| Formula | Symmetry | System | Theory | B LVM energy (lowest of 3 modes, fixed host) [meV] | Second-lowest of the three local vibrational mode energies of B (host atoms fixed) [meV] | Highest of the three localised-mode energies of boron (frozen host) [meV] |
|---|---|---|---|---|---|---|
| copper dialuminide | #140 | one B atom captured by the Cu monovacancy, B coordinated by 2 Cu and 8 Al | r2SCAN | 28 | 28 | 41 |
| TaN | P-6m2 | interstitial B, most stable site, B takes a site of N and pushes that atom out, B next to 1 N, host N displaced off the lattice sites | r2SCAN | 78 | 79 | 104 |